[HSE06 on r²SCAN geometries] amorphous phase of In-Ga-Zn-O with 2:1:1 cation stoichiometry, Ga atom (bonded to 4 O; 2.61 Å from the defect) at interstitial H (charge +1; as a hydroxyl; nearest metals In at 2.6 Å, Ga at 2.6 Å, In at 2.7 Å, Ga at 2.8 Å and In at 2.8 Å) (remark: such values missed their lab check; a learned potential made the glass; the sign means little, as η is near 1): quadrupole coupling C_Q of ⁷¹Ga = -20.0 MHz
[LAK on r²SCAN geometries] InGaZnO₄ with an amorphous structure, Ga atom (bonded to 4 O; 3.72 Å from the defect) at interstitial H (charge -1; as H on metal; nearest metals Zn at 1.6 Å, Zn at 1.8 Å, In at 2.7 Å, In at 2.7 Å and Zn at 3.2 Å) (remark: such values missed their lab check; a learned potential made the glass; usually not the lowest form at this charge; includes a lasting rearrangement of the glass): quadrupole coupling C_Q of ⁷¹Ga = -16.8 MHz
[LAK on r²SCAN geometries] Ga₂O₃ with an amorphous structure, Ga atom (bonded to 4 O and 1 H; to 4 O without the defect; 1.93 Å from the defect) at an O vacancy holding one H (charge -1; as H on metal; the missing O was bonded to 3 Ga; nearest metals Ga at 1.3 Å, Ga at 1.8 Å, Ga at 2.5 Å, Ga at 3.0 Å and Ga at 3.1 Å) (remark: such values missed their lab check; a learned potential made the glass; metals trap two of the electrons, and in HSE06 such forms are almost never as stable as charge +1): quadrupole coupling C_Q of ⁷¹Ga = 18.6 MHz
[HSE06 on r²SCAN geometries] amorphous phase of In-Ga-Zn-O with 4:1:1 cation stoichiometry, Ga atom (bonded to 4 O at 1.79 to 1.87 Å), defect-free quenched configuration #1 (remark: such values missed their lab check; a learned potential made the glass): quadrupole coupling C_Q of ⁷¹Ga = 13.5 MHz